Calculated properties

Formula & Symmetry & Theory & Remark & Result & measured \\
\hline
Ge3SeS5 & Cc & a learned potential, harmonic, on a structure that the potential relaxed and DFT didn't & - & lowest optical phonon at Γ (negative if imaginary) by a learned potential 35 cm⁻¹; highest phonon at Γ without the LO shift by a learned potential 448 cm⁻¹; lowest phonon among the waves that double the cell (negative if imaginary) by a learned potential 16 cm⁻¹; most imaginary phonon (negative, or 0 if there is none) by a learned potential 0 cm⁻¹; top of the phonon spectrum by a learned potential 454 cm⁻¹; mean phonon frequency by a learned potential 232 cm⁻¹ & - \\
Pd$_{2}$Sn & #62 & the RPA on formation and cohesion (on PBEsol's orbitals) & - & cohesive energy by the RPA 4.00 eV per atom & - \\
Na$_{2}$MgNiF$_{6}$ & #7 & r²SCAN+U & - & largest atomic moment 1.75 μB; magnetisation 0.00 T; lead of parallel spins over the best other order -15 meV per magnetic atom & - \\
SiClF3 & Cmc21 & HSE06 hybrid DFT & - & theoretical least direct gap 8.03 eV & - \\
SnSe & Pm-3m & HSEsol & - & formation energy -0.16 eV/atom & SnSe (Pnma): formation enthalpy -88.7 kJ/mol (298.15 K) \\
Ag$_{3}$Sb & #221 & r2SCAN meta-GGA & - & net magnetic moment 0.00 μB/atom & - \\
PdRhSe$_{2}$I$_{2}$ & #12 & rev-vdW-DF2 & - & formation energy -0.29 eV/atom & - \\
Sr$_{2}$RhH$_{5}$ & #107 & DD-r²SCANH with spin-orbit coupling & - & theoretical band gap 1.43 eV & - \\
TaSb$_{2}$ & #12 & DFT (PBE) & - & volume 23.0 Å³/atom & - \\
BaHg$_{2}$Zn$_{2}$ & #139 & r2SCAN meta-GGA & - & density 8.82 g/cm³; energy above competing phases 74 meV/atom; cohesive energy 1.51 eV/atom; states at Fermi level 0.62 per eV per atom & - \\
LiBeBN2 & P3m1 & r2SCAN meta-GGA & - & density 2.72 g/cm³; energy above competing phases 162 meV/atom; cohesive energy 5.22 eV/atom & - \\
K2LiAlH6 & R-3m & DFT (PBE) & - & formation energy -0.28 eV/atom & - \\
NbMnNi$_{2}$ & #225 & r2SCAN meta-GGA & - & largest atomic moment 3.87 μB; magnetisation 1.15 T; size of the spin polarisation at Fermi level 42 %; lead of parallel spins over the best other order 4.8 meV per magnetic atom & - \\
Hg2V3F12 & C2/m & r²SCAN+U & - & volume 25.6 Å³/atom & - \\
perovskite NaMgH$_{3}$ & - & DD-RSH-CAM & - & theoretical band gap 6.00 eV & - \\
Fe$_{3}$O$_{2}$Br$_{5}$ & #63 & r²SCAN+U+rVV10 & - & volume 27.5 Å³/atom & - \\
Lu9Al7O24 & R-3c & HSE06 hybrid DFT & - & theoretical band gap 5.77 eV & - \\
Ba$_{2}$CoTi$_{2}$O$_{7}$ & #15 & r²SCAN+U & - & volume 14.7 Å³/atom & - \\
Na$_{2}$CdPb & #216 & r2SCAN meta-GGA & - & formation energy -0.23 eV/atom & - \\
PbS & #62 & HSE06 hybrid DFT & - & theoretical band gap 1.69 eV & PbS (Fm-3m): band gap 0.41 eV (bulk) \\
HgCN$_{2}$ & #14 & HSE06 hybrid DFT & - & theoretical band gap 3.24 eV & - \\
K$_{4}$I$_{3}$Br & #221 & DFT (PBE) & - & net magnetic moment 0.00 μB/atom & - \\
TmMn6Ge6 & P6/mmm & r2SCAN meta-GGA & 4f levels left out & theoretical band gap 0.00 eV & - \\
CrVO$_{3}$ & #161 & r²SCAN+rVV10 & - & density 5.16 g/cm³; energy above competing phases 10 meV/atom & - \\